Calculated properties

With r2SCAN, we obtain for the Lu$_{6}$Fe$_{4}$Pd$_{5}$ (100) surface [Cmmm, no. 65] a surface energy of 1.6 J/m2. With HSE06+D3, we obtain for akimotoite (magnesium metasilicate) [R-3, no. 148] an energy of formation of -2.9 eV/atom. Experiment gives MgSiO3 (R-3) a formation enthalpy of -1490 kJ/mol (ilmenite, 298 K). With scattering in proportion to the density of states in r2SCAN, we obtain for Fe3Al2Si3 [P-1] (temperature: 300, doping: 20) a Seebeck coefficient with 10²⁰ electrons per cm³ at 300 K, with scattering in proportion to the density of states of -231 μV/K and a Seebeck coefficient with 10²⁰ holes per cm³ at 300 K, with scattering in proportion to the density of states of 101 μV/K. With r2SCAN, we obtain for Nb4V6Pt5B18 [P-3m1] a volume of 10 Å³/atom. With r2SCAN, we obtain for Ag2CrGe8Te11 [P1] a volume of 26 Å³/atom. Calculations on the Ba$_{2}$CdZnTe$_{4}$ (301) surface [I-42m, no. 121] with r2SCAN+rVV10 yield a surface energy of 0.5 J/m2. With r2SCAN, we obtain for the BaLa$_{2}$O$_{4}$ (10-1) surface [P2$_{1}$/m, no. 11] an ionization energy of 3.6 eV. With r2SCAN+D4, we obtain for erbium dichloride (ErCl$_{2}$) [P6$_{3}$/mmc, no. 194] (remark: 4f moments left out) a net moment of 0.0 μB/atom. Calculations on Mn2Si(P2O7)2 [C2/c] with r2SCAN+U yield a density of 3.07 g/cm³ and an energy above competing phases of 0 meV/atom. With r2SCAN, we obtain for InAl$_{2}$N$_{3}$ [Cc, no. 9] a volume of 12 Å³/atom. With r2SCAN, we obtain for Na$_{2}$Mo$_{3}$Te$_{4}$ [P-1, no. 2] a net moment of 0.0 μB/atom. With r2SCAN, we obtain for LiMnSe$_{2}$ [I-42d, no. 122] a density of 3.83 g/cm³, an energy above competing phases of 117 meV/atom, a cohesive energy of 3.37 eV/atom and a states at Fermi level of 0.37 per eV per atom.